Calculated properties

| formula | system | method | remark | result |
|---|---|---|---|---|
| diamond cubic Si | Si$_{\mathrm{i}}$ defect, total spin moment of 0 μB in the +2 charge state and 1 μB in the +1 charge state | DFT-r2SCAN | one charge is never the lowest (negative U); such barriers missed their lab check, and real ones can be far lower | classical capture barrier from the configuration-coordinate curves (hole capture at charge +1) 0.00 eV |
| single Fe atom adsorbed on Ru(10-10) | - | transition-state theory on r2SCAN+rVV10 with PBEsol's prefactor | this method missed its lab check on barriers; the search for paths was incomplete; the slab's magnetism may be an artefact | rate per path of hopping in the second easiest direction (25 °C) 8.9e-09 s⁻¹; rate per path of hopping in the second easiest direction (100 °C) 0.00012 s⁻¹; rate per path of hopping in the second easiest direction (250 °C) 5.8 s⁻¹; rate per path of hopping in the second easiest direction (400 °C) 2300 s⁻¹ |